{"compound": "β-Si3N4 (0001) surface without adsorbates", "system": "surface N atom (bonded to N and 2 Si; 1.9 Å below the adsorbate-free surface's top heavy atom) beside adsorbed atomic O, surface coverage 0.67 nm⁻²", "method": "r2SCAN on r2SCAN+rVV10 geometries", "remark": "the surface is metastable, as it has a lower form; a bond of the surface opens", "Bader effective charge of nitrogen in the ground state [e]": -1.49, "q_Bader(N) with the core hole (hole charge included) [e]": -1.20}
{"compound": "(101) surface of α-cristobalite SiO2 with Si-CH3 groups at a coverage of 4.9 nm⁻²", "system": "N atom (in N2O; bonded to N, and to C of the surface) of reacted N2O (turned into CH3N2O (with CH3 from the slab, on Si)), surface coverage 0.61 nm⁻²", "method": "r2SCAN on r2SCAN+rVV10 geometries", "remark": "other products may be lower; less sure, as electrons probably drifted into a level that the hole pulls down", "q_Bader(N) with the core hole (hole charge included) [e]": -0.67, "increase in the adsorbate's Bader electron population with the core hole (an overestimate of the charge transfer)": 0.44}